{"formula": "ordered Zr₀.₅Ti₀.₅N", "sg": "P-3m1, No. 164", "xc": "TM", "DOS within ~0.4 eV of E_F [states/eV per atom]": 0.374}
{"formula": "CaY₃Ag₄", "sg": "P4/mmm, No. 123", "case": "neutral Ag antisite on the Y site (site 2 of 3), periodic cell with 32 atoms", "xc": "TM", "DOS within ~0.4 eV of E_F [states/eV per atom]": 0.736}
{"formula": "NbWCo₄", "sg": "P-3m1, No. 164", "case": "Pd-for-Co substitution (site 1 of 3), site fraction 1/24", "xc": "HISS", "DOS within ~0.4 eV of E_F [states/eV per atom]": 0.588}
{"formula": "YHf₅N₆", "sg": "C2/m, No. 12", "case": "neutral N interstitial, periodic cell with 36 atoms", "xc": "HISS", "DOS within ~0.4 eV of E_F [states/eV per atom]": 0.188}
{"formula": "Cu₂GeS₃ (copper germanium sulfide)", "sg": "Imm2, No. 44", "case": "Rh-for-Ge substitution, site fraction 1/5", "xc": "HSE06", "DOS within ~0.4 eV of E_F [states/eV per atom]": 0.138}
{"formula": "Hf₄SSe₅Te₂", "sg": "P3m1, No. 156", "case": "neutral Te antisite on the Se site (site 2 of 5), periodic cell with 36 atoms", "xc": "mTASK", "DOS within ~0.4 eV of E_F [states/eV per atom]": 0.115}
{"formula": "TiV₃C₂P₂", "sg": "P3m1, No. 156", "case": "neutral N interstitial defect, periodic cell with 32 atoms", "xc": "r²SCAN", "DOS within ~0.4 eV of E_F [states/eV per atom]": 0.423}
{"formula": "Pu2TaRh9", "sg": "P-3m1", "xc": "HSE06", "DOS within ~0.4 eV of E_F [states/eV per atom]": 1.168}
{"formula": "MgLa₂FeS₆", "sg": "R-3, No. 148", "xc": "rMS-RPBEl", "DOS within ~0.4 eV of E_F [states/eV per atom]": 0.463, "spin polarization near E_F [%]": -72.23, "largest local magnetic moment (spin contribution) [μB]": 1.512}
{"formula": "Bi2Te3-type indium(III) telluride", "case": "Na-for-In substitution, site fraction 1/14", "xc": "r2SCAN-L", "remark": "doubtful: the cells may differ in a second way, such as a distortion that only some of them made, so their differences needn't come from the stated change", "DOS within ~0.4 eV of E_F [states/eV per atom]": 0.408}
{"formula": "Ir₄Ni", "sg": "R-3m, No. 166", "case": "Cu-for-Ni substitution, site fraction 1/7", "xc": "HSE06", "DOS within ~0.4 eV of E_F [states/eV per atom]": 0.697}
{"formula": "Y₈SnSb₃Te₄", "sg": "R-3m, No. 166", "case": "neutral Te antisite on the Sb site, periodic cell with 32 atoms", "xc": "PBEsol", "DOS within ~0.4 eV of E_F [states/eV per atom]": 0.379}
{"formula": "NbMo3S6Se2", "sg": "Pm", "case": "Sb substituting for Se (next to 1 Mo and 2 Nb), 1 in 4", "xc": "rVV10", "DOS within ~0.4 eV of E_F [states/eV per atom]": 0.270}
{"formula": "Ba2YAg3Bi4", "sg": "P-4m2", "case": "neutral H interstitial, 30-atom cell", "xc": "HSE06", "DOS within ~0.4 eV of E_F [states/eV per atom]": 0.257}
{"formula": "ScNi₄Au", "sg": "F-43m, No. 216", "case": "neutral missing Au atom, periodic cell with 24 atoms", "xc": "HSE06", "DOS within ~0.4 eV of E_F [states/eV per atom]": 0.549}
{"formula": "SrRhSn", "sg": "P4/nmm", "xc": "r²SCAN", "DOS within ~0.4 eV of E_F [states/eV per atom]": 0.712}